Simulation summary

[r²SCAN] Sn3In4O12 in P-1, triclinic: theoretical density = 7.22 g/cm³, E_compound − E_competing phases = 34 meV/atom, atomisation energy per atom = 4.64 eV per atom [expt.: Sn3In4O12 (rhombohedral, fluorite-related, R-3): density = 7.3 g/cm³ (theoretical (X-ray) density)]
[r²SCAN] Sc3Pt3Al2Si in P-62m: theoretical density = 8.78 g/cm³, E_compound − E_competing phases = 193 meV/atom, atomisation energy per atom = 5.61 eV per atom, electronic density of states at the Fermi level N(E_F) = 0.46 per eV per atom
[r²SCAN] ThMnNi4 in Cccm: theoretical density = 9.98 g/cm³, E_compound − E_competing phases = 12 meV/atom, atomisation energy per atom = 4.99 eV per atom, electronic density of states at the Fermi level N(E_F) = 0.51 per eV per atom
[r2SCAN+rVV10] Sb2O3 in C2, monoclinic, without spin polarization: theoretical density = 4.52 g/cm³, atomisation energy per atom = 4.17 eV per atom [expt.: Sb2O3 (phase not stated): cohesive energy = 4.14 eV per atom (heats of formation); Sb2O3 (valentinite, Pccn): density = 5.79 g/cm³]
[r2SCAN+U] WVSr2O6 in I4/m, tetragonal: theoretical density = 6.82 g/cm³, E_compound − E_competing phases = -19 meV/atom
[r²SCAN] SnPt4MgY4 in P4/mbm, tetragonal: theoretical density = 9.66 g/cm³, E_compound − E_competing phases = 35 meV/atom, atomisation energy per atom = 5.58 eV per atom, electronic density of states at the Fermi level N(E_F) = 0.69 per eV per atom
[r2SCAN+U+rVV10] MnBe2O3 in Cc, monoclinic: theoretical density = 3.88 g/cm³, E_compound − E_competing phases = 89 meV/atom
[r²SCAN] Na2ICl in P3m1, trigonal: theoretical density = 3.10 g/cm³, E_compound − E_competing phases = 49 meV/atom, atomisation energy per atom = 2.92 eV per atom
[r²SCAN] CrLiSe2 in P6_3/mmc, hexagonal: theoretical density = 4.69 g/cm³, atomisation energy per atom = 3.59 eV per atom
[r²SCAN] TiCoRhSn in F-43m: theoretical density = 9.08 g/cm³, atomisation energy per atom = 5.10 eV per atom, electronic density of states at the Fermi level N(E_F) = 0.177 per eV per atom
[PBE] Bi2ZnNb2 in Immm, orthorhombic: theoretical density = 10.06 g/cm³, E_compound − E_competing phases = 269 meV/atom, atomisation energy per atom = 3.81 eV per atom, electronic density of states at the Fermi level N(E_F) = 0.80 per eV per atom
[PBEsol] alpha-AlNaO2: theoretical density = 3.59 g/cm³ [expt.: density = 3.61 g/cm³ (α-NaFeO2 type, high-pressure form, synthesised at 110 kbar and 900 C)]
[PBE] Mn2NiCuSb2 in P-4m2: theoretical density = 7.28 g/cm³, E_compound − E_competing phases = 60 meV/atom, atomisation energy per atom = 3.62 eV per atom, electronic density of states at the Fermi level N(E_F) = 0.35 per eV per atom
[r²SCAN] ScTlO2 in Pmmn, orthorhombic: theoretical density = 6.99 g/cm³, atomisation energy per atom = 5.57 eV per atom
[r²SCAN] PbIF in P4/nmm: theoretical density = 7.05 g/cm³, E_compound − E_competing phases = -1 meV/atom, atomisation energy per atom = 3.32 eV per atom
[PBE] Be4RhLi in F-43m, cubic: theoretical density = 4.28 g/cm³, E_compound − E_competing phases = 54 meV/atom, atomisation energy per atom = 3.99 eV per atom, electronic density of states at the Fermi level N(E_F) = 0.49 per eV per atom
[r2SCAN+U] inverse spinel Fe2NiO4 in Imma, orthorhombic: theoretical density = 5.34 g/cm³, E_compound − E_competing phases = -29 meV/atom [expt.: Fe2NiO4 (inverse spinel, Fd-3m): density = 5.26 g/cm³]
[r2SCAN+rVV10] PoTe2 in P-3m1, trigonal: theoretical density = 7.28 g/cm³, E_compound − E_competing phases = -12 meV/atom, atomisation energy per atom = 2.48 eV per atom
[PBE] Li3Si in Fm-3m: theoretical density = 1.40 g/cm³, atomisation energy per atom = 2.56 eV per atom, electronic density of states at the Fermi level N(E_F) = 0.34 per eV per atom
[r2SCAN+D4] NSe2Cl3 in P-1, triclinic: theoretical density = 3.07 g/cm³, E_compound − E_competing phases = 266 meV/atom
[r²SCAN] VMnLa2O6 in P2_1/c, monoclinic: theoretical density = 6.46 g/cm³, E_compound − E_competing phases = 17 meV/atom, atomisation energy per atom = 6.41 eV per atom
[r2SCAN+rVV10] BiRa2I in Amm2, orthorhombic: theoretical density = 7.20 g/cm³, E_compound − E_competing phases = 122 meV/atom, atomisation energy per atom = 3.19 eV per atom, electronic density of states at the Fermi level N(E_F) = 0.08 per eV per atom
[r2SCAN+U] FeNaK2F6 in Fm-3m, cubic: theoretical density = 3.16 g/cm³, E_compound − E_competing phases = -37 meV/atom
[PBE] NiCo4La in P-6m2, hexagonal: theoretical density = 8.25 g/cm³, E_compound − E_competing phases = 69 meV/atom, atomisation energy per atom = 4.89 eV per atom, electronic density of states at the Fermi level N(E_F) = 1.53 per eV per atom